First-principles data

SiO$_2$(101) (α-cristobalite, 4.9 single silanols/nm²), band of the bend of OH bonded to B (mixed with the Si-O stretch of O bonded to B and Si; B-O stretch of O bonded to B and Si; the higher in wavenumber of 2 such; one mode per cell) at the reacting site before the step B-O-H* + HfCl4 → B-O-HfCl3* + HCl (earlier: BCl3 binds at O-H and loses Cl as HCl, then H2O replaces the grafted group's Cl with OH, releasing HCl (twice)), A$_{cell}$ = 1.6 nm² by GGA-PBEsol (remark: not checked against measurements; rough, from few k-points) -> in-plane IR intensity per cell (x + y) 150 km/mol
(001) face of silicon (2×1 structure, rest of the surface covered with H), band of the symmetric Ge-H stretch of GeH2 bonded to two Ge (one mode per cell) at the reacting site after the step Ge2H6(g) → Ge2H5* + H* (at the two atoms of one dimer (bare Si and bare Ge)), A$_{cell}$ = 2.4 nm² by GGA-PBEsol (remark: not checked against measurements; the product may have lower forms) -> integrated IR absorption intensity per cell, polarised along the surface normal 13 km/mol